With r2SCAN on HSE06 geometries, we obtain for Nb on Hf's site next to Sr on Hf's site in monoclinic HfO2 (P21/c) (charge -2, spin 1/2, about C1 symmetry, nucleus: Hf with 7 O at 2.05 to 2.24 Å, 3.39 Å from the atom with the most spin) (remark: hardly checked against measurements for such a metal; the isotropic part lacks core polarization) a ¹⁷⁷Hf isotropic hyperfine parameter a_iso of 15.7 MHz and a ¹⁷⁷Hf dipolar HFC A_dip (A∥ = A_iso + 2A_dip) of 0.24 MHz.

With r2SCAN on HSE06 geometries, we obtain for the La(Zr)–Y(Hf) center in ordered Hf0.5Zr0.5O2 (No. 7) (polar orthorhombic phase, Hf and Zr in alternate (001) planes, charge -1, spin 1/2, about C1 symmetry, nucleus: Hf with 7 O at 2.02 to 2.27 Å, 4.01 Å from the atom with the most spin) (remark: this charge is never the stable one; the isotropic part lacks core polarization) a ¹⁷⁷Hf isotropic hyperfine parameter a_iso of 9.52 MHz and a ¹⁷⁷Hf dipolar HFC A_dip (A∥ = A_iso + 2A_dip) of 4.87 MHz.